Simulation summary

- pristine Ni(111), ordered monolayer of the alcohol C8H18O (R-OH → RO* + ½ H2, R = octyl), surface density 5.5 molecules per nm², 2 in each cell: optB88-vdW on rev-vdW-DF2 geometries (remark: not checked against measurements; uncertain by about 0.2 μB) ΔM_spin of the FM slab upon adsorption 0.1 μB per molecule
- pristine Co(0001), ordered monolayer of the phosphonic acid C10H6F17O3P (R-PO(OH)2 → RPO3* + H2, R = 1H,1H,2H,2H-perfluorodecyl), surface density 3.81 molecules per nm², 2 in each cell: rev-vdW-DF2 (remark: not checked against measurements; uncertain by about 0.2 μB) ΔM_spin of the FM slab upon adsorption 0.2 μB per molecule